formula	space group	system	functional	result
RuRhPtAl3	Amm2	(001)-plane biaxial strain: +3%, cell clamped out of plane	AM05	density of states within about 0.2 eV of the Fermi level 0.248 states/eV per atom
NiAs-type SnCu	P6_3/mmc	(10-10)-plane biaxial strain: +2.4%, cell clamped out of plane	DFT-r2SCAN	density of states within about 0.2 eV of the Fermi level 0.332 states/eV per atom; mean Fermi velocity 11.71 10⁵ m/s; energy relative to the unstrained cell 12.52 meV/atom; mean in-plane stress, positive in tension 4.264 GPa
Zr3CoNi2Al3	P-62m	-	BEEF-vdW	density of states within about 0.2 eV of the Fermi level 0.747 states/eV per atom
Ag2MgZnAs2	P-4m2	-	DFT-PBEsol	density of states within about 0.2 eV of the Fermi level 0.106 states/eV per atom